Calculated properties

alpha-cristobalite-like carbon dioxide (space group P41212, #92), Sb_C defect, 25% Sb | LAK | net spin moment of the cell: 1 μB | largest spin moment on one atom: 0.246 μB
LiCl (space group R-3m), Zn substituting for Li, under +1% of biaxial strain in the (111) plane, 1 in 16 | WC (remark: doubtful: a missing or small moment may come from starting with too little spin, or none) | net spin moment of the cell: 0.000 μB | largest spin moment on one atom: 0.000 μB
Ca3AsSb (space group Pmm2), La substituting for Ca (6-fold site), under -1% of biaxial strain in the (001) plane (on the ordered crystal's own axes), 8.33% La | PBE (remark: doubtful: the moment doesn't fit the electron count, so bands are partly filled on this k-mesh) | net spin moment of the cell: 0.853 μB | largest spin moment on one atom: 0.077 μB
orthorhombic tridymite (silica) (space group C2221, #20), neutral Cu_i defect, 36-atom cell | PBE | net spin moment of the cell: 1 μB | largest spin moment on one atom: 0.897 μB
NaYbS2 (space group R-3m, #166), neutral H_i defect, 28-atom cell | PBEsol (remark: 4f levels left out; 4f moments left out) | net spin moment of the cell: 1 μB | largest spin moment on one atom: 0.166 μB
Cd2ZrO4 (space group I41/amd, #141), N_O defect, 1 in 16 | PBE | net spin moment of the cell: 1 μB | largest spin moment on one atom: 0.493 μB
PbSn2C3 (space group P3m1, #156), Al_Sn defect (site 2 of 2), 1 in 8 | WC (remark: doubtful) | net spin moment of the cell: 0.181 μB | largest spin moment on one atom: 0.019 μB
CuPt-ordered GaAlAs2, neutral V_As defect (next to 3 Al and 1 Ga), 64-atom cell | HSE06@PBE (remark: doubtful) | net spin moment of the cell: 0.009 μB | largest spin moment on one atom: 0.000 μB
Mg2GeSiN4 (space group Pc, #7), S_N defect (site 1 of 4), 12.5% S | PBEsol (remark: doubtful: the moment doesn't fit the electron count, so bands are partly filled on this k-mesh) | net spin moment of the cell: 0.860 μB | largest spin moment on one atom: 0.101 μB
In3Ga2AlP6 (space group P3m1, #156), neutral Ga_i defect, 36-atom cell | PBE+D2 (remark: doubtful) | net spin moment of the cell: 0.001 μB | largest spin moment on one atom: 0.000 μB
Ti2N2O (space group Cmc21, #36), neutral N_i defect, 30-atom cell | PBE | net spin moment of the cell: 1 μB | largest spin moment on one atom: 0.137 μB
willemite-II silicon nitride, neutral V_Si defect, 28-atom cell | SCAN | net spin moment of the cell: 4 μB | largest spin moment on one atom: 0.519 μB